Calculated properties

HgCr2S4 (space group Fd-3m), +1.5% uniaxial strain along [001], other dimensions held by DFT (PBEsol) => density of states within about 0.4 eV of the Fermi energy 0.086 states/eV per atom, near-EF spin polarization 40.97 %, largest on-site spin moment 2.872 μ_B, total energy per atom referenced to zero strain 1.392 meV/atom, uniaxial stress (tension positive) 1.786 GPa; vs observed: unstrained HgCr2S4 (Fd-3m): ordered moment = 2.71 μB (for Cr, 4.2 K)
Sb (space group P63/mmc) by rev-vdW-DF2 => density of states within about 0.4 eV of the Fermi energy 0.681 states/eV per atom
Hf3Au4 (space group R-3), on the lattice of Th3Au4 by r2SCAN meta-GGA (remark: doubtful: a control may not isolate what it is meant to, or may not be quite as described) => density of states within about 0.4 eV of the Fermi energy 0.754 states/eV per atom
TaW3S8 (space group P-6m2) by PBE+D3(BJ) => density of states within about 0.4 eV of the Fermi energy 0.174 states/eV per atom
tantalum niobium selenide TaNbSe5 (space group Imma) by DFT (PBEsol) => density of states within about 0.4 eV of the Fermi energy 0.479 states/eV per atom
ruthenium cobalt nickel silicide RuCoNi2Si8 (space group P4mm), under biaxial strain of -4.5% in the (100) plane by r2SCAN meta-GGA => density of states within about 0.4 eV of the Fermi energy 0.271 states/eV per atom
intermetallic La5Bi3 (space group P63/mcm) by revPBE (remark: doubtful) => density of states within about 0.4 eV of the Fermi energy 1.084 states/eV per atom
cobalt zinc oxide Co2ZnO3 (space group C2/m), ferromagnetic configuration by DFT (PBEsol) => density of states within about 0.4 eV of the Fermi energy 0.689 states/eV per atom, near-EF spin polarization -83.55 %, largest on-site spin moment 2.526 μ_B